Calculated properties

crystal  symmetry  theory  result
Ca2ScIrO6  P21/c  r²SCAN  absolute local spin moment on Ir including SOC 0.73 μ_B; net spin moment μS from a spin-orbit calculation 1.74 μB per formula unit
Li2Mg2RuPdSn2  P-4m2  r²SCAN  minimum Li–Sn interatomic distance 2.74 Å; minimum Ru–Sn interatomic distance 2.74 Å; minimum Li–Mg interatomic distance 2.78 Å; minimum Mg–Pd interatomic distance 2.78 Å
LaPd9Bi2  P4/mmm  r²SCAN  volume per atom 17.7 Å³ per atom
Ni2Zn3Sn2  P63/mmc  r²SCAN  reflectance at 450 nm 51 %; reflectance at 550 nm 58 %; reflectance at 633 nm 56 %; reflectance at 650 nm 56 %